First-principles data

SSbU (space group P4/nmm, No. 129) by r2SCAN → CIE 1976 lightness 67, a* value 7, CIE b* 5, CIELAB chroma 8